When Al4NP3 (P-4m2) is calculated with HSE06 hybrid DFT, the calculated smallest direct gap is 1.837 eV.
When Ga2Ge2O7 (C2/m, #12) is calculated with HSE06 hybrid DFT, the calculated smallest direct gap is 4.582 eV.
We ran DFT (PBEsol) on BeZn3Te4 (P-4m2, #115) (under biaxial strain of -2.4% in the (100) plane) and found that its calculated smallest direct gap is 1.482 eV.
When CsK2Rb2F5 (C2/m, #12) (uniaxial strain ε = -1% along [001]) is calculated with HSE06 hybrid DFT, the calculated smallest direct gap is 7.795 eV.
When YTlSe2 (P63/mmc) is calculated with r2SCAN meta-GGA, the calculated smallest direct gap is 2.585 eV.
We ran HSE06 hybrid DFT on RbBrF2 (P6_3/mmc, #194) (under biaxial strain of +2% in the (0001) plane) and found that its calculated smallest direct gap is 4.703 eV, its energy relative to the unstrained cell is 1.206 meV/atom and its mean in-plane stress, positive in tension is 0.341 GPa.
We ran HSE06 hybrid DFT on CsRb2SbF6 (R3) and found that its calculated smallest direct gap is 5.664 eV.
We ran GW (G0W0@HSE06) on LiBSnO4 (I-4, #82) and found that its calculated smallest direct gap is 6.241 eV.
We ran HSE12s on β-PbO2 and found that its calculated smallest direct gap is 1.022 eV.
In experiments on In2S3 (β, I41/amd), the smallest direct gap is 2.03 eV (300 K, optical). We ran HSE06 hybrid DFT on In2S3 (Imm2, #44) and found that its calculated smallest direct gap is 1.955 eV.
We ran HSEsol on AlBN2 (P3m1, #156) (strained +4.5% in shear between [11-20] and [1-100]) and found that its calculated smallest direct gap is 6.280 eV.
We ran r2SCANh on CaMg3H4As4 (P2, #3) and found that its calculated smallest direct gap is 1.938 eV.
We ran SCAN+rVV10 on PdO2 (P-3m1) (on the lattice of NiO2) and found that its calculated smallest direct gap is 1.599 eV.
Experimentally, unstrained GeO2 (hexagonal, quartz type, P3121) has a band gap of 6.6 eV. We ran mBEEF on hexagonal GeO2 (uniaxial strain ε = -0.8% along [1-100]) and found that its calculated smallest direct gap is 4.266 eV.
We ran mBJ on Si2CSn (Fmm2, #42) (under biaxial strain of +2.4% in the (001) plane) and found that its calculated smallest direct gap is 0.394 eV.
We ran HSE06 hybrid DFT on orthorhombic ZnSiN2 (Pna2_1, #33) (strained +5.4% in shear between [001] and [100]) and found that its calculated smallest direct gap is 5.087 eV.
We ran GW (G0W0@r2SCAN) on MgAgGaSe2S (P1, #1) and found that its calculated smallest direct gap is 1.850 eV.
When YSeF (P4/nmm, #129) is calculated with HSE06 hybrid DFT, the calculated smallest direct gap is 1.867 eV.
We ran GFN1-xTB (tight binding) on GeSi7 (Cmm2) (on the lattice of SnSi7) and found that its calculated smallest direct gap is 0.381 eV.
When TiSiO4 (Pnc2) is calculated with HISS+SOC, the calculated smallest direct gap is 5.257 eV.
When AlTaO4 (F-43m, #216) (fixed AlVO4 cell) is calculated with PBE0-1/3, the calculated smallest direct gap is 8.092 eV.
When Cs2SrGe2Se2S2 (C2/m, #12) (fixed Cs2SrSn2Se2S2 cell) is calculated with DD-PBE0, the calculated smallest direct gap is 2.047 eV.
When K2Be2PAs (P-6m2, #187) is calculated with SOGGA11-X, the calculated smallest direct gap is 3.221 eV.
When RbLiMgS2 (I-4m2, #119) is calculated with HSE06 hybrid DFT, the calculated smallest direct gap is 4.542 eV.
We ran r2SCAN+rVV10 on In5AlAs6 (P3m1, #156) and found that its calculated smallest direct gap is 0.432 eV.
When K3Sr3P2Sb (P-62m, #189) is calculated with HSE06 hybrid DFT, the calculated smallest direct gap is 0.911 eV.
We ran HSE06 hybrid DFT on CsIrTe2 (R-3m, #166) and found that its calculated smallest direct gap is 1.603 eV.
When Sr3Zn2P4 (C2/m) (on the lattice of Ba3Zn2P4) is calculated with r2SCAN meta-GGA (remark: doubtful: the gap is so narrow that the bands may be crossed or inverted), the calculated smallest direct gap is 0.093 eV.
When Sn2Pb3Se2Te3 (R3m, #160) (uniaxial strain ε = -1.6% along [1-100]) is calculated with HSE06 hybrid DFT, the calculated smallest direct gap is 0.578 eV.
We ran HSE06 hybrid DFT on magnesite (MgCO3) (R-3c, #167) (under 15 GPa) and found that its calculated smallest direct gap is 7.557 eV.
We ran DD-RSH-CAM on CdSiN2 (I-42d, #122) (+2.4% biaxial strain parallel to (001), zero out-of-plane strain) and found that its calculated smallest direct gap is 3.748 eV.
We ran AM05 on LiTiRhPb (F-43m) (+1% uniaxial strain along [001]) and found that its calculated smallest direct gap is 1.365 eV.